Simulation summary

HfTiS2Se2, isolated sheet, +2.4% uniaxial strain along a shortest lattice vector, other dimensions held; PBE; E_strained − E_unstrained 4.067 meV/atom; 2D uniaxial stress σ (positive in tension) 1.591 N/m